According to PET-OMat-S (machine-learned potential), palladium at the cobalt position in Ti3IrCo2 (P4/mmm) (1 in every 8 substituted) has a substitution energy of 0.13 eV.
At the r²SCAN level, a neutral oxygen monovacancy (site 4 of 4) in K2Cr2O7 (potassium dichromate) (C2/c) (44-atom host supercell, chemical potentials taken from the elemental phases) (remark: doubtful: the cell isn't fully relaxed) shows a formation energy of 3.19 eV.
According to HSE, the (001) surface of SnS (tin monosulfide) (P4/nmm) (11.8 Å thick film) (remark: doubtful: it includes the strain energy of another functional's geometry) has a surface energy of -0.10 J/m2.
According to PET-OMat-S (machine-learned potential), ScWO4 (Cmmm) (remark: doubtful: it relaxed to a cell whose proportions differ from the given one's by over 8%) has a bulk modulus of 191 GPa.